DFT results

- CsK4H5 [C2/m], (100) slab, 11.7 Å film: WC (remark: doubtful: it includes the strain energy of another functional's geometry) surface energy 0.31 J/m²
- FeRh4ZnSnPb [I-4m2]: PBEsol volume 15.1 Å³ per atom
- Sr3SSe2 [P-3m1], (11-20) surface, 6.5 Å film: LDA electron affinity 2.43 eV
- BaUSi2O8 [Cmcm], neutral H interstitial defect (H_{i}), 24-atom cell: PBEsol+U+D3(BJ)-ATM (remark: doubtful: differences from other cells or methods may come from unequal k-meshes, smearings or other settings) largest spin moment on one atom 0.602 μB
- Au2SnSb [R-3m]: r2SCAN energy of formation -0.05 eV per atom
- GaAl5As2Sb4 [P3m1]: PBEsol calculated gap between filled and empty levels 0.174 eV
- U2Ir2In [P4/mbm], (100) surface, 7.6 Å film: r2SCAN (remark: doubtful) work function 3.20 eV
- Y3Sc2InN6 [Cmmm], (010) slab, 14.2 Å film: PBEsol electron affinity 3.18 eV
- Pb3SnSe4 [C2/m], (010) slab, 4.3 Å film: HISS+SOC calculated band gap 1.77 eV
- InAlAsSb [Pmn21], (110) slab, 11.2 Å film: SCAN calculated smallest direct gap 1.218 eV
- Y6Zn3Si2Ge [C2/m]: PET-OMat-S (machine-learned potential) bulk modulus 69 GPa
- CoCu4Al5 [C2/m], (010) slab, 6.0 Å film: r2SCAN mean distance to the nearest neighbour 2.434 Å, distance between the film's outermost nuclei 4.187 Å, shortest distance between two atoms 2.363 Å
- Ba9SrCa2 [P4/mmm], neutral Sr on the Ba site (Sr_{Ba}) (site 2 of 4), 24-atom cell, from the pure elements: PBEsol defect formation energy 0.01 eV
- Sc2MoO6 [P42/mnm], neutral missing Mo atom (v_{Mo}), 36-atom cell: r2SCAN net spin moment of the cell 2 μB, largest spin moment on one atom 0.798 μB
- Hf2ZnIn [P4/mmm], (110) slab, 10.7 Å film: r2SCAN density of states within about 0.2 eV of the Fermi level 0.945 states/eV per atom
- La5YNi4Au4 [P-1]: r2SCAN energy of formation -0.64 eV per atom